Calculated properties

With PET-OMat-S (machine-learned potential), we obtain for alpha-germanium monotelluride (-1.5% equibiaxial strain in (0001)) an energy relative to the unstrained cell of 2.465 meV/atom and a mean in-plane stress, positive in tension of -0.926 GPa.

With LAK, we obtain for rhombohedral lithium indate in #166 (+0.75% uniaxial deformation along [0001]) an energy relative to the unstrained cell of 0.185 meV/atom and a uniaxial stress, positive in tension of 0.875 GPa.